DFT results

ScC$_{3}$Bi$_{4}$ (P3m1) by r2SCAN+rVV10 => volume 24 Å³ per atom
K$_{2}$Fe$_{2}$O(BO$_{3}$)$_{2}$ (P321) by r2SCAN+U+rVV10 => shear modulus 17 GPa, Young's modulus 47 GPa
CoRh3O6 (R-3m) by r2SCAN+U => formation energy -1.1 eV per atom
TiGeNOF$_{9}$ (P2$_{1}$2$_{1}$2$_{1}$) by r2SCAN => formation energy -2.5 eV per atom
FeSc$_{2}$TiO$_{5}$N (P$\bar{6}$m2) by r2SCAN+U => largest atomic moment 3.82 μB, magnetisation 0.00 T, lead of parallel spins over the best other order -210.1 meV per magnetic atom
Li$_{2}$Hg$_{2}$O$_{2}$(O$_{2}$) (P$\bar{1}$) by r2SCAN => shear modulus 20 GPa, Young's modulus 54 GPa
U$_{2}$Os$_{3}$Si (P6$_{3}$/mmc), (10$\bar{1}$2) slab by r2SCAN => work function 3.4 eV
KTlBr$_{4}$ (I4$_{1}$/a), (114) slab by r2SCAN+rVV10 => surface energy 0.2 J/m²
Bi$_{2}$CoGaO$_{6}$ (P2$_{1}$/m), without spin polarization by r2SCAN+U+rVV10 => formation energy -1.5 eV per atom
Ca$_{4}$ScAsS$_{4}$ (I4/mmm) by r2SCAN => formation energy -2.2 eV per atom
CuGaSi$_{2}$ (I4/mmm) by r2SCAN => density 5.05 g/cm³, energy above competing phases 227 meV/atom, cohesive energy 3.85 eV/atom, states at Fermi level 0.30 per eV per atom
Be4BC2N (R-3m) by r2SCAN => bulk modulus 175 GPa
Ag$_{2}$CrSi (F$\bar{4}$3m) by r2SCAN => formation energy 0.2 eV per atom
TcAs$_{4}$ (C2/c) by HSE06 => volume 19 Å³ per atom
YZrIrO$_{6}$ (Pca2$_{1}$) by r2SCAN+rVV10 => density 7.29 g/cm³, energy above competing phases 49 meV/atom, cohesive energy 6.56 eV/atom
Mn4N3 (P4/nmm) by r2SCAN => largest atomic moment 3.41 μB, magnetisation 0.00 T, size of the spin polarisation at Fermi level 0.00 %, lead of parallel spins over the best other order -218 meV per magnetic atom